Computed values

With DFT (r2SCAN), we obtain for half-Heusler ScAuSn an elastic constant (C11) of 151 GPa, an elastic constant (C12) of 75.5 GPa and an elastic constant (C44) of 62.5 GPa.
Calculations on Hf₆Os₇Al₁₆ (Fm3̄m) with DFT (r2SCAN) yield an elastic constant (C11) of 231 GPa, an elastic constant (C12) of 148 GPa and an elastic constant (C44) of 116 GPa.
With DFT (r2SCAN), we obtain for Ag₈Zn₂Al (C2/m) an elastic constant (C46) of 0.4 GPa.
Calculations on CuFeSe₄ (P2/m) with DFT (r2SCAN) yield an elastic constant (C44) of 32.9 GPa, an elastic constant (C55) of 44.0 GPa, an elastic constant (C66) of 25.5 GPa, an elastic constant (C15) of -1.0 GPa, an elastic constant (C25) of 1.2 GPa and an elastic constant (C35) of 7.7 GPa.
With DFT (r2SCAN), we obtain for LaMg2Sn (P4/mmm) an elastic constant (C11) of 94.2 GPa, an elastic constant (C12) of 48.3 GPa, an elastic constant (C13) of 19.8 GPa, an elastic constant (C33) of 74.8 GPa, an elastic constant (C44) of 37.5 GPa and an elastic constant (C66) of 53.8 GPa.
With r2SCAN+rVV10, we obtain for C6H4Br2 (P21/c) an elastic constant (C46) of 1.9 GPa.
Calculations on Ag₂BiF₆ (C2/m) with DFT (r2SCAN) (remark: elastically unstable) yield an elastic constant (C44) of 12.7 GPa, an elastic constant (C55) of 31.9 GPa, an elastic constant (C66) of -0.5 GPa, an elastic constant (C15) of 2.6 GPa, an elastic constant (C25) of 8.1 GPa and an elastic constant (C35) of -0.5 GPa.
With r2SCAN+U+rVV10, we obtain for K₃NaFeCl₆ (C2/m) (remark: elastically unstable) an elastic constant (C44) of -0.7 GPa, an elastic constant (C55) of 9.7 GPa, an elastic constant (C66) of 9.4 GPa, an elastic constant (C15) of -0.2 GPa, an elastic constant (C25) of 1.5 GPa and an elastic constant (C35) of 0.5 GPa.
Calculations on PdCu₂Au (I4/mmm) with DFT (r2SCAN) yield an elastic constant (C11) of 234 GPa, an elastic constant (C12) of 122 GPa, an elastic constant (C13) of 155 GPa, an elastic constant (C33) of 179 GPa, an elastic constant (C44) of 86.8 GPa and an elastic constant (C66) of 61.2 GPa.
With DFT (r2SCAN), we obtain for Li₂Rh₃B₂ (Pbam) an elastic constant (C44) of 91.3 GPa, an elastic constant (C55) of 93.0 GPa and an elastic constant (C66) of 94.0 GPa.
Calculations on Ag₃In₂(PO₄)₃ (C2/c) with DFT (r2SCAN) yield an elastic constant (C11) of 153 GPa, an elastic constant (C12) of 63.6 GPa, an elastic constant (C13) of 90.6 GPa, an elastic constant (C22) of 150 GPa, an elastic constant (C23) of 66.3 GPa and an elastic constant (C33) of 181 GPa.
Calculations on Co₃PdGa₄ (Pmmm) with DFT (r2SCAN) yield an elastic constant (C11) of 253 GPa, an elastic constant (C12) of 137 GPa, an elastic constant (C13) of 135 GPa, an elastic constant (C22) of 283 GPa, an elastic constant (C23) of 85.1 GPa and an elastic constant (C33) of 281 GPa.
Calculations on Y2Pt4In3Ge (P-4m2) with DFT (r2SCAN) yield an elastic constant (C11) of 146 GPa, an elastic constant (C12) of 99.7 GPa, an elastic constant (C13) of 107 GPa, an elastic constant (C33) of 158 GPa, an elastic constant (C44) of 33.3 GPa and an elastic constant (C66) of 55.3 GPa.
With r2SCAN+rVV10, we obtain for C₇H₃Cl₂NO₄ (P1̄) an elastic constant (C44) of 12.0 GPa, an elastic constant (C55) of 14.2 GPa, an elastic constant (C66) of 6.5 GPa, an elastic constant (C14) of -0.6 GPa, an elastic constant (C15) of -3.7 GPa and an elastic constant (C16) of -1.4 GPa.
Calculations on GaGeSbSe (P3m1) with r2SCAN+rVV10 yield an elastic constant (C11) of 95.6 GPa, an elastic constant (C12) of 22.3 GPa, an elastic constant (C13) of 15.4 GPa, an elastic constant (C33) of 24.2 GPa, an elastic constant (C44) of 11.1 GPa and an elastic constant (C14) of -6.2 GPa.
Calculations on Tb₆IrBr₁₀ (P1̄) with r2SCAN+rVV10 yield an elastic constant (C11) of 50.0 GPa, an elastic constant (C12) of 10.7 GPa, an elastic constant (C13) of 9.1 GPa, an elastic constant (C22) of 48.3 GPa, an elastic constant (C23) of 15.1 GPa and an elastic constant (C33) of 42.4 GPa.
Calculations on NASICON-type NaSn₂(PO₄)₃ (R3̄) with DFT (r2SCAN) yield an elastic constant (C11) of 114 GPa, an elastic constant (C12) of -0.2 GPa, an elastic constant (C13) of 59.8 GPa, an elastic constant (C33) of 135 GPa, an elastic constant (C44) of 59.8 GPa and an elastic constant (C14) of -7.4 GPa.
Calculations on K₂B₁₂F₁₂ (C2/c) with DFT (r2SCAN) yield an elastic constant (C11) of 25.4 GPa, an elastic constant (C12) of 11.5 GPa, an elastic constant (C13) of 9.5 GPa, an elastic constant (C22) of 30.1 GPa, an elastic constant (C23) of 6.6 GPa and an elastic constant (C33) of 42.0 GPa.
Calculations on Ti5RhPd4 (P4/mmm) with DFT (r2SCAN) yield an elastic constant (C11) of 280 GPa, an elastic constant (C12) of 77.8 GPa, an elastic constant (C13) of 144 GPa, an elastic constant (C33) of 252 GPa, an elastic constant (C44) of 75.3 GPa and an elastic constant (C66) of 30.8 GPa.
With DFT (r2SCAN), we obtain for cubic perovskite AgZnF₃ an elastic constant (C11) of 159 GPa, an elastic constant (C12) of 68.2 GPa and an elastic constant (C44) of 23.5 GPa.
With DFT (r2SCAN), we obtain for Mg₃Pd₄Ga (I4/mmm) an elastic constant (C11) of 173 GPa, an elastic constant (C12) of 61.5 GPa, an elastic constant (C13) of 114 GPa, an elastic constant (C33) of 119 GPa, an elastic constant (C44) of 69.8 GPa and an elastic constant (C66) of 7.7 GPa.
Calculations on ScTi₂AlN (P4/mmm) with DFT (r2SCAN) yield an elastic constant (C11) of 229 GPa, an elastic constant (C12) of 167 GPa, an elastic constant (C13) of 71.2 GPa, an elastic constant (C33) of 278 GPa, an elastic constant (C44) of 85.8 GPa and an elastic constant (C66) of 69.2 GPa.
With DFT (r2SCAN), we obtain for HfCuAuIn (F4̄3m) an elastic constant (C11) of 159 GPa, an elastic constant (C12) of 132 GPa and an elastic constant (C44) of 64.4 GPa.
With DFT (r2SCAN), we obtain for MgSn2O3 (Pnma) an elastic constant (C44) of 67.8 GPa, an elastic constant (C55) of 37.6 GPa and an elastic constant (C66) of 45.4 GPa.
Calculations on cubic Ca₃PCl₃ with r2SCAN+rVV10 yield an elastic constant (C11) of 109 GPa, an elastic constant (C12) of 13.7 GPa and an elastic constant (C44) of 22.9 GPa.
With DFT (r2SCAN), we obtain for TbRuSi (Pnma) an elastic constant (C11) of 231 GPa, an elastic constant (C12) of 94.8 GPa, an elastic constant (C13) of 99.0 GPa, an elastic constant (C22) of 209 GPa, an elastic constant (C23) of 126 GPa and an elastic constant (C33) of 171 GPa.
With DFT (r2SCAN), we obtain for NaLaP₄O₁₂ (P2₁/c) an elastic constant (C11) of 106 GPa, an elastic constant (C12) of 26.8 GPa, an elastic constant (C13) of 27.6 GPa, an elastic constant (C22) of 90.8 GPa, an elastic constant (C23) of 14.2 GPa and an elastic constant (C33) of 90.1 GPa.
Calculations on FeNi6Pt5 (Immm) with DFT (r2SCAN) yield an elastic constant (C44) of 120 GPa, an elastic constant (C55) of 87.5 GPa and an elastic constant (C66) of 123 GPa.
Calculations on InCrS₂ (Cm) with DFT (r2SCAN) yield an elastic constant (C46) of -1.3 GPa.
With r2SCAN+rVV10, we obtain for CH₂ClHgN₅ (P2₁/c) an elastic constant (C11) of 84.8 GPa, an elastic constant (C12) of 29.9 GPa, an elastic constant (C13) of 53.7 GPa, an elastic constant (C22) of 33.5 GPa, an elastic constant (C23) of 30.4 GPa and an elastic constant (C33) of 76.0 GPa.
Calculations on IrPSeS₃ (C2/m) with r2SCAN+rVV10 yield an elastic constant (C44) of 15.5 GPa, an elastic constant (C55) of 3.0 GPa, an elastic constant (C66) of 66.3 GPa, an elastic constant (C15) of -1.3 GPa, an elastic constant (C25) of 1.5 GPa and an elastic constant (C35) of 0.3 GPa.
With DFT (r2SCAN), we obtain for Sr₂YVO₆ (C2/m) an elastic constant (C46) of -5.5 GPa.